Calculated properties

LAK on r2SCAN geometries gives the nearest metal to an H on metal at an O vacancy holding one H (charge -1; with two electrons trapped on metals) in InGaZnO4 quenched into the amorphous state at 270 K ps⁻¹ (remark: such values missed their lab check; a learned potential made the glass; most sites may ionize in a larger cell; some sites aren't minima in HSE06; some sites include a lasting rearrangement of the glass; most sites are probably less stable than at charge +1) a mean absolute ⁷¹Ga quadrupolar coupling constant C_Q over 14 sites where that atom is Ga of 21.7 MHz, a lower end of the range of unsigned ⁷¹Ga quadrupole couplings C_Q at 14 such gallium sites of 7.8 MHz, a ⁷¹Ga QCC magnitude (C_Q), max. of 14 sites where the metal is Ga of 38.9 MHz, a ⁷¹Ga NMR C_Q magnitude spread (1σ, 14 sites where that atom is Ga) of 7.5 MHz and an average magnitude of ⁷¹Ga C_Q in GaO_4H_1 environments (4 sites) of 18.4 MHz.
r2SCAN+rVV10 predicts that one NH3 molecule in Si4O5N2 in non-crystalline form (at one cell's bottleneck, in a ring of 7 Si, 3 N and 4 O atoms, centred 1.95 Å from the nearest atom of the undisturbed glass, closest contact H to O 2.32 Å, at the transition state) (remark: a learned potential made the glass) has a largest harmonic wavenumber of the guest species with the host immobilized of 3590 cm-1, a 2nd largest harmonic wavenumber of the guest species with the host immobilized of 3560 cm-1, a 3rd highest harmonic vibrational wavenumber of the guest in the rigid glass of 3460 cm-1, a 4th highest harmonic normal-mode frequency of the gas species with the glass network fixed of 1640 cm-1, a 5th highest harmonic normal-mode frequency of the gas species with the glass network fixed of 1620 cm-1 and a 6th highest harmonic normal-mode frequency of the gas species with the glass network fixed of 1170 cm-1.
TASK predicts that N on Si's site near the interface of pseudomorphic Si0.75Ge0.25 on Si(001) (7.2 Å into the Si from interface 1, at a site bonded to 4 Si) (remark: one site in one model; one charge is only metastable; the same calculation in HSE06 missed its lab check) has a (+1/0) charge transition level above the VBM of Si0.75Ge0.25 of -0.09 eV.
r2SCAN + transition-state theory with a kT/h prefactor predicts that an unsaturated bond on a Ga atom bonded to three N atoms, close to the interface of SiO2 on the polar faces of GaN (0.7 Å into the GaN from interface 1, the Ga face, (0001), of GaN against SiO2, total charge 0, reaction: among the atoms of Ga-F + H2O, a step that breaks Ga-O, Ga-F and O-H and forms Ga-O, Ga-O and F-H) (remark: one path at one site in one model; a more direct path may be much lower; an end point may not be fully relaxed; may include a change elsewhere in the stack; not checked against measurements) has a common logarithm of the forward rate coefficient in s⁻¹, with zero-point correction, at 125 °C of -4.3 and a common logarithm of the forward rate coefficient in s⁻¹, with zero-point correction, at 400 °C of 3.0.
binary-encounter-Bethe (BEB) theory on G0W0 levels//ωB97X-D3(BJ) predicts that gaseous AlMe2(NCO) (name: (isocyanato)dimethylaluminium) (remark: this method missed its lab check) has a peak electron-impact total ionization cross section (TICS) of 13.9 Å².
HSE06 predicts that Au substituting for Ga (Au_Ga) in zinc-blende GaAs in F-43m (charge 0, spin 1, about C3v symmetry, nucleus: As with 3 Ga at 2.42 to 2.43 Å and 1 Au at 2.47 Å, 2.47 Å from the atom with the most spin) (remark: the ground state is unsure; sensitive to the k-mesh; rough, as it's sensitive to the k-mesh; the isotropic part lacks core polarization; in a test radical the isotropic part was over 25% off the all-electron value) has a ⁷⁵As principal hyperfine coupling constant of smallest magnitude of -18.6 MHz, an intermediate-magnitude principal value of the ⁷⁵As hyperfine tensor of -18.6 MHz and a ⁷⁵As principal hyperfine coupling constant of largest magnitude of -34.3 MHz.
rev-vdW-DF2 gives the reaction CHC* → C2* + H* on Si/Ti-terminated C54-TiSi2(131) (axes a < b < c) (remark: this method missed its lab check) a forward activation barrier from the adsorbed reactant of 0.93 eV.
r2SCAN predicts that the Ca–Si complex (Ca_Al–Si_Al) in wurtzite AlN (charge +1, C1 symmetry, atom: the defect's Si, with 4 N as neighbours) has a highest local vibrational mode (LVM) frequency with only this atom allowed to move of 600 cm-1, a single-atom vibrational frequency along the axis of intermediate stiffness with all other atoms frozen of 543 cm-1 and an Einstein wavenumber along the softest principal axis (all other atoms fixed) of 527 cm-1.
harmonic transition-state theory on RPBE//rev-vdW-DF2 gives the reaction Sc(N(CH3)2)3* → Sc(CH3NCH2)(N(CH3)2)2* + H* on Al/Sc-terminated Al3Sc(111) precovered with 10.3 H per nm² (2.03 nm² cell) (remark: the surface itself rearranges; may be too fast, as any rise to the separated fragments isn't counted) a log10(kf/s⁻¹) at 200 °C of -0.3, a log10(kf/s⁻¹) at 300 °C of 2.0 and a log10(kf/s⁻¹) at 400 °C of 3.6.
r2SCAN + one-dimensional multiphonon theory with HSE06 coupling predicts that Se on O's site in bixbyite In2O3 in Ia-3 (net spin 1 μB at charge +1 and 0 μB at charge 0) (remark: one charge is never the lowest (negative U); other routes probably dominate; such values missed their lab check badly, and real capture can be far faster) has a direct multiphonon electron capture cross-section at 300 K, charge state +1 of 2.5e-15 cm².
B3LYP-D4/C-PCM predicts that the second intermediate in the aqueous cleavage of the Si-Si bond of Si(OH)3-Si(SiH3)2GeH3 (a cluster model of SiGe) by F⁻ (3 further explicit waters, etchant at 1 mol/L, associative path; at this point: with the bond broken and a new group on the center) has a length of the Si–Si bond to the leaving group of 4.074 Å, a new-bond length d(Si–F) of 1.614 Å and a bond angle between the newly attached and departing groups of 152 °.
r2SCAN on HSE06 geometries predicts that the Ga–H complex (Ga_Al–H_i) in corundum (Al2O3) (charge 0, spin 1/2, about C3 symmetry, nucleus: O with 4 Al at 1.87 to 1.99 Å and 1 H at 2.02 Å, 2.02 Å from the atom with the most spin, mean of 3 alike) (remark: this charge is never the stable one; in a test radical the isotropic part was over 25% off the all-electron value) has a ¹⁷O A_iso of -39.0 MHz and an A_dip(¹⁷O) (A∥ = A_iso + 2A_dip) of -9.57 MHz.